[HSE06@PBE] MoSSe in P3m1, trigonal, (0001) in-plane biaxial strain of +1%: calculated smallest valence-to-conduction band gap at the same k-point = 1.051 eV